amorphous In-Ga-Zn oxide (In:Ga:Zn = 10:1:1), In atom (neighbours O at 2.03, 2.08, 2.10 and 2.12 Å; nearest metal In at 3.22 Å; 2.25 Å from the defect) at an O vacancy (charge +2; the missing O was bonded to 4 In; nearest metals In at 2.2 Å, In at 2.4 Å, In at 2.7 Å, In at 2.8 Å and In at 3.5 Å) by DFT-r2SCAN (remark: not checked against measurements; a learned potential made the glass; without the cell's charged background, about 0.2 eV higher per unit of positive charge; with the core hole its sign may differ) → initial-state In 1s binding-energy shift (relative to its element's mean in the defect-free film) 0.76 eV, initial-state In 1s binding-energy shift (relative to the same atom without the defect) 0.78 eV